DFT results

Calculations on the (101) surface of Sr2BN2Cl [Pnma] (ending in Sr over N, Cl and B, from the bulk band edges) with hybrid DFT (HSE06) yield a VBM depth below vacuum of 3.6 eV. With DFT (r2SCAN), we obtain for the (001) surface of Cu2MgO3 [Pmmn] (ending in Mg over O and 2 Cu, from the bulk band edges) a VBM depth below vacuum of 3.7 eV. Calculations on the (001) surface of C18H20N4NiO6 [P-1] (ending in H over H, C, H, N, 2 C, CH, 2 C and N, from the bulk band edges) with hybrid DFT (HSE06) yield a VBM depth below vacuum of 4.3 eV. With hybrid DFT (HSE06), we obtain for a (11-20)-oriented PtRb2C2 surface [P-3m1] (PtRb2C2 termination above PtRb2C2, from the bulk band edges) a VBM depth below vacuum of 3.0 eV.